Calculated properties

At the PET-OMAD-S (machine-learned potential) level, trigonal As4 B3 Ga3 Sb2 [P3m1] shows a bulk modulus of 83 GPa.
According to r²SCAN, cubic triiron silicide [Fm3̄m] has a bulk modulus of 180 GPa.
At the r2SCAN+D3(BJ) level, tetragonal ordered SnTaTe₀.₂₅Se₀.₇₅ [I4mm] (remark: doubtful) shows a bulk modulus of 52 GPa.
According to PBEsol, Mg4Pd3Cu [R-3m] has a bulk modulus of 97 GPa.